crystal  space group  system  theory  remark  result
alpha-quartz SiO2  P3_221, trigonal  complex formed by a B atom occupying a Si lattice site and a Hf atom occupying a Si lattice site (B_Si–Hf_Si), charge 0, spin 1/2, about C1 symmetry, nucleus: O with 1 B at 1.48 Å and 1 Hf at 2.03 Å, with the most spin  HSE06  -  ¹⁷O A-tensor eigenvalue of smallest magnitude 32.8 MHz; oxygen-17 hyperfine interaction tensor eigenvalue with the middle absolute value 33.3 MHz; ¹⁷O A-tensor eigenvalue of largest magnitude -237 MHz; A_iso^core(¹⁷O) 76.1 MHz
slab of Si(111) whose top-layer atoms are each capped with one H  -  etch step (*Si)3Si(CH3) + HCl(g) → (*Si)2SiCl(CH3) + *SiH (HCl breaking the Si-Si back bond), 1.15 nm² slab model  transition-state theory on r2SCAN+rVV10  this method missed its lab check on barriers; a lower path may exist  log10 of the elementary-step rate per free surface site in s⁻¹ from the gas at p = 1 Torr and T = 25 °C -24.9; log10 of the elementary-step rate per free surface site in s⁻¹ from the gas at p = 1 Torr and T = 250 °C -12.9; log10 of the elementary-step rate per free surface site in s⁻¹ from the gas at p = 1 Torr and T = 600 °C -6.4; log10 of the rate constant in s⁻¹ for reaction from the adsorbed state at 25 °C -18.2
uncovered (110) face of molybdenum  -  C atom (in C10H9Ni; bonded to H and 2 C, and to Mo of the surface; one of 3 alike) of reacted NiCp2 (split into C10H9Ni (on Mo) and H (on Mo)), areal coverage of 0.89 per square nanometer  PBEsol ΔSCF on r2SCAN+rVV10 geometries  its lab check passed, but had no case like this; other products may be lower  C 1s BE (vs. E_F, one-point calibration to experiment) 283.99 eV
the reaction SiF3CH3* → SiF2CH3* + F* on Co/Si-terminated CoSi2(110)  -  -  rev-vdW-DF2  this method missed its lab check  activation energy from the adsorbed reactant 1.03 eV; apparent activation energy relative to the gas-phase reactant 0.74 eV
Ga2O3 (amorphous)  -  Ga atom (bonded to 4 O; 3.46 Å from the defect) at an O vacancy holding one H (charge -1; as H on metal; the missing O was bonded to 3 Ga; nearest metals Ga at 1.5 Å, Ga at 1.7 Å, Ga at 2.0 Å, Ga at 3.1 Å and Ga at 3.3 Å)  r²SCAN  such values missed their lab check; a learned potential made the glass; metals trap two of the electrons; the sign means little, as η is near 1  ⁷¹Ga quadrupole coupling constant (C_Q) -17.9 MHz; electric field gradient asymmetry parameter 0.95
reaction Hf(CpH)(NH2)CpCl* → Hf(CpH)(NH2)(Cp)* + Cl* on Hf/N-terminated HfN(100)  -  -  harmonic transition-state theory on rev-vdW-DF2  this method missed its lab check on barriers  log10 of the forward rate constant in s⁻¹ at 200 °C 9.8; log10 of the forward rate constant in s⁻¹ at 300 °C 10.4; log10 of the forward rate constant in s⁻¹ at 400 °C 10.8; log10 of the reverse rate coefficient in s⁻¹ per surface site at 300 °C, for unit coverages of the reacting species 9.7
InAs  F-43m  in biaxial tension in (111), equal strains in the plane, free along its normal  r²SCAN  on a k-mesh that may miss the band edges  theoretical E_g (ε_biaxial = 22%) 0.00 eV; theoretical E_g (ε_biaxial = 24%) 0.00 eV; theoretical E_g (ε_biaxial = 26%) 0.00 eV
CO adlayer on Al-terminated Ni2Al3(10-11)  -  lateral cell area: 1.21 nm²  RPBE//rev-vdW-DF2  not checked against measurements  ΔE_ads per adsorbate (mean, 0.8 nm^-2, negative = exothermic) -0.75 eV; ΔE_ads per adsorbate (mean, 4.1 nm^-2, negative = exothermic) -0.43 eV; ΔE_ads per adsorbate (mean, 5.8 nm^-2, negative = exothermic) -0.44 eV; ΔE_ads per adsorbate (mean, 9.9 nm^-2, negative = exothermic) -0.40 eV; ΔE_ads per adsorbate (mean, 12.4 nm^-2, negative = exothermic) -0.25 eV